DFT results

a-In2O3, one H2O molecule, lowest-energy site in one cell, centered 2.22 Å from the nearest atom of the pristine glass, shortest contact H–O 1.37 Å by PBE0-D3(BJ) on r²SCAN+rVV10 geometries (remark: not checked against measurements; a learned potential made the glass; for the intact gas, which may also react with the glass) → solution energy E_sol (gas-phase reference, negative = bound) -1.04 eV
Re (space group P63/mmc, #194), Zr substitutional by r²SCAN (remark: not checked against measurements) → dissolution energy of Zr, referenced to bulk Zr 1.14 eV
an extra Ni atom in amorphous AlN, charge +3, Fermi level at mid-gap, mean over cells' lowest sites by PBEsol on r²SCAN geometries (remark: not checked against measurements; a learned potential made the glass; charge or spin leaves the guest in some cells) → dissolution energy relative to bulk Ni 3.87 eV, E_sol vs. isolated Ni atom -1.59 eV
an extra Mo atom in amorphous GeS2, charge +1, Fermi level at mid-gap, mean over cells' lowest sites by r²SCAN (remark: not checked against measurements; a learned potential made the glass; the guest binds to a flaw of the glass in some cells) → dissolution energy relative to bulk Mo 0.08 eV, E_sol vs. isolated Mo atom -5.54 eV
TaN (space group P-6m2, #187), Pd-for-N substitution by optB86b-vdW on r²SCAN geometries (remark: not checked against measurements) → dissolution energy of Pd with bulk Pd and N2 as reference states 9.97 eV
Ta2C (space group P-3m1), F trapped at a vacancy of C, F next to 6 Ta, including the vacancy's formation, F taken from HF with release of H2, removed C referred to the pure element by PBEsol on rescaled r²SCAN geometries (remark: not checked against measurements) → E_sol (no ZPE) 4.22 eV, energy of dissolution (r2SCAN ZPVE included) 4.15 eV
HfB2 (space group P6/mmm, #191), Na interstitial by r²SCAN (remark: not checked against measurements; may not be converged with the cell's size) → dissolution energy of Na, referenced to bulk Na 12.58 eV
an extra Rh atom in amorphous sp²-bonded BN, charge +2, Fermi level at mid-gap, mean over cells' lowest sites by HSE06 on r²SCAN geometries (remark: not checked against measurements; the glass is a bond-switching model; the glass settled further in some cells) → E_sol vs. isolated Rh atom -1.86 eV